Compound, Case, Method, Remark, Result
monoclinic (P21/c) Hf0.5Zr0.5O2 with Ti on 6.25% of the cation sites, "clamped to the polar phase's (001) plane at +1% biaxial strain, in its own lowest orientation, one quasi-random Hf15Zr15Ti2O64 cell", r²SCAN+rVV10, -, effective coordination number of titanium 5.8; mean Ti bond length 2.020 Å; effective coordination number of hafnium 6.8; mean Hf bond length 2.135 Å; effective coordination number of zirconium 6.7; mean Zr bond length 2.146 Å
"model native oxide of W: a-WO3, 4.1 OH nm⁻²", "full inhibitor layer of ethanol (bound by EtOH + OH* → C2H5O* + H2O), inhibitor coverage 3.4 nm⁻² (molecules), 1.46 nm² cell", r²SCAN+rVV10, another form might fill its gaps; one patch of a glass that a learned potential made; this layer may not form, diameter of the largest gap after removing the most weakly bound molecule 6.2 Å; van der Waals surface coverage 0.58; maximum pinhole diameter 5.7 Å; ⟨z_top⟩ of the adsorbed molecules relative to the surface 2.0 Å
gaseous Ti(tBu)Cl3, name: (tert-butyl)trichlorotitanium, ωB97M-V without VV10//ωB97X-D3(BJ), not checked against measurements, isotropic static electronic polarizability 19.5 Å3
"SiI4 on θ = 0.25 ML O (hcp hollows, 2×2) on Ru(0001)", "coverage 0.99 per nm², reacted: split into SiI (on O and Ru) and 3 × I (on Ru), 3 I-Si bonds opened", r²SCAN+rVV10, not checked against measurements; other products may be lower, "energy of reactive adsorption from the gas phase, negative for exothermic adsorption -6.03 eV"